{"formula": "RuNiCu", "sg": "P3m1", "case": "neutral Ni-on-Cu antisite, 27-atom cell", "xc": "r²SCAN", "DOS within ~0.4 eV of EF [states/eV per atom]": 1.181}
{"formula": "monoclinic Al₂In₄N₃P₃", "sg": "Cm, monoclinic", "case": "point defect V_{N}× (2-fold site), 36 atoms/cell", "xc": "SG4", "DOS within ~0.4 eV of EF [states/eV per atom]": 0.157}